Computed values

PdAuO2 (space group P63/mmc), neutral Pd vacancy, 32-atom cell | rVV10 | density of states N(E) averaged over approximately E$_F$ ± 0.4 eV: 0.507 states/eV per atom
Ag2 Bi1 In1 Sn1 (space group No. 156) | PET-MAD-S 1.6 (machine-learned potential) | elastic modulus C$_{44}$: 16.66 GPa | largest normal-mode wavenumber at the simulation cell's Brillouin-zone center: 145.8 cm^-1 | isotropic Poisson ratio (VRH): 0.401 | v$_L$ (polycrystal): 2.806 km s⁻¹ | transverse sound velocity v$_t$ of the polycrystalline aggregate: 1.141 km s⁻¹ | elastic-constant Debye temperature T$_D$: 130.9 K
wurtzite ZnSe (space group P63mc) | DD-PBE0 | theoretical largest spacing between adjacent energy levels near the Fermi level: 2.449 eV | theoretical highest occupied to lowest unoccupied eigenvalue gap: 2.449 eV [experiment: band gap 2.79 eV (wurtzite, 0 K)]
TiVRhGa (space group F-43m), (110) surface, 4.3 Å film | hybrid DFT (HSE06) | largest single-site spin moment (m$_{max}$): 2.511 Bohr magnetons